Task: estimate the transition-state theory on r²SCAN+rVV10 (no better than guessing on published processes) result for the initial uptake of MoOCl4 after the inhibitor bis(dimethylamino)dimethylsilane (100 Pa; a full layer wherever it stays) on bare TiN(100) vs. amorphous SiO2 (4.1 OH nm⁻²) (precursor gas at 10 Pa) (remark: this method missed its lab check on sticking probabilities; first steps on ideal surfaces, not a film's selectivity; one patch of a glass that a learned potential made; the slab has a lower form; this approach missed its lab check on selectivity).
Answer: log10 of the uptake rate on TiN(100) over that on SiO2 at 250 °C 7.6